formula	space group	method	ΔEf [eV per atom]
orthorhombic AlNi6Co5	No. 71	r2SCAN meta-GGA	-0.12